Calculated properties

Crystal	Symmetry	System	Theory	Result
ZrTiMn4	R3m	(02-21) surface	r2SCAN	surface energy γ 1.90 J m⁻²
monoclinic AlNbZr	P2/m	-	r2SCAN	ΔE_f -0.34 eV/atom
NiW2O7	P21	-	r2SCAN+U+rVV10	V/N 11.1 Å3/atom
monoclinic NaVSO₄F₂	P2₁/c	element: Na	PBEsol+U+V (each end's U and V by linear response)	V_avg for 100% Na extraction from PBEsol+U+V 5.26 V
monoclinic CuYLa₂O₅	P2₁/m	-	r2SCAN	ΔE_f -3.16 eV/atom
tetragonal Ga₄Cr₂Lu (101) surface	I4/mmm	-	r2SCAN	surface energy γ 0.98 J m⁻²
Ca3YFe4Sn12	Pm-3n	-	r2SCAN	net spin moment 0.00 Bohr magnetons per atom
orthorhombic BiY₂O₅	Immm	-	r2SCAN+rVV10	calculated bandgap 0.00 eV